Stillinger-Weber (force field) run on rhombohedral CdZnSe2 in R3m, No. 160 finished: bulk modulus = 60 GPa